Calculated properties

At the r2SCAN+rVV10 level, a shorted metal/ferroelectric/metal capacitor with P4mm PbTiO3 (001) on SrO-ended SrRuO3(001) (bottom) and under SrO-ended SrMoO3(001) (top) (17 cation planes thick, ending in TiO2, cubic perovskite SrRuO3 and cubic perovskite SrMoO3 strained to fit the film, abrupt single-domain model, polarized away from the top interface, at the interface that the polarization points toward) (remark: not checked against measurements) shows a Ti(film)–O(electrode) contacts per unit interface area of 6.6 per nm², a minimum distance between Ti in the film and O in the electrode of 1.80 Å, a ⟨d⟩ of Ti(film)–O(electrode) contacts of 1.80 Å, an O(film)–Sr(electrode) contacts per unit interface area of 26.6 per nm², a minimum distance between O in the film and Sr in the electrode of 2.98 Å and a ⟨d⟩ of O(film)–Sr(electrode) contacts of 2.98 Å. At the PBEsol on r2SCAN+rVV10 geometries level, a shorted capacitor of polar (Pca21) Hf0.5Zr0.5O2 (001) between O-ended RuO2(100) electrodes (8 cation planes thick, ordered alloy, rutile RuO2 strained to fit the film, abrupt single-domain model, polarization counted from cubic fluorite, with 1/2 O added and 1/2 H added for each outermost cation at its top interface, polarized toward the top interface) (remark: not checked against measurements; sensitive to spin; sensitive to spin in the reference capacitor; the reference film became distorted at an interface) shows an n-type Schottky barrier shift at the top interface with respect to the stoichiometric case of 1.57 eV. At the r2SCAN level, interstitial F in amorphous Ga-Zn oxide (Ga:Zn = 1:2) (mean over sites, Fermi level at the conduction band minimum, against ½F2) (remark: a learned potential made the glass; not checked against measurements) shows a formation energy in charge state -1 of -3.53 eV. According to HSE06 ΔSCF on r2SCAN geometries, C on O's site next to La on Hf's site in HfZrO4 [Pc] (polar orthorhombic phase, Hf and Zr in alternate (001) planes, charge -1, on the O site with 2 Hf at 2.12 to 2.24 Å and 2 Zr at 2.15 to 2.26 Å, atom: Hf with 6 O at 2.02 to 2.26 Å and 1 C at 2.13 Å, 2.1 Å from the defect) (remark: such values missed their lab check, which had only other elements; the frozen core may make Hf's shifts 10 to 20% too large) has a Hf 4f XPS chemical shift relative to the defect-free host of -1.01 eV. According to RPBE-D3//r2SCAN+rVV10, Ti(OiPr)4 adsorbed on Si0.5Ge0.5(100), with OH on each dimer's Si and H on its Ge, on alternate sides of the row (undissociated, 0.41 molecules/nm²) (remark: not checked against measurements; one random arrangement of the alloy) has an adsorbate binding energy E_b (more negative = stronger binding) of -1.20 eV. At the DD-RSH-CAM level, a substitutional Bi impurity at the Mg site (Bi_Mg) in magnesia (remark: spin-orbit coupling matters here, and is left out; a charge may not be stable; the host's gap may be too wide) shows a (-1/-2) charge transition level above the VBM of 7.77 eV, a (-1/-2) charge transition level below the CBM of 0.75 eV, a (-2/-3) charge transition level above the VBM of 7.96 eV and a (-2/-3) charge transition level below the CBM of 0.57 eV. At the HSE06 ΔSCF on r2SCAN+rVV10 geometries level, a C atom (bonded to 3 H and Si; one of 3 alike) of intact adsorbed SiMe3(OMe) on TiO2(101) (anatase, clean surface) (surface concentration Γ = 0.86 nm⁻²) (remark: not checked against measurements) shows a C 1s core-level shift referenced to C with 3 H neighbours and one Si neighbour in SiMe3(OMe) vapour of 0.26 eV. According to rev-vdW-DF2, an ordered monolayer of the carboxylic acid C13H23F3O2 (R-COOH → RCOO* + ½ H2, R = 12,12,12-trifluorododecyl) on pristine Ni(111) (coverage 4.81 molecules nm⁻², 1 per surface cell) (remark: this kind of calculation missed its lab check; such tilts were far too large) has an angle between the chain axis and the surface normal of 33 deg.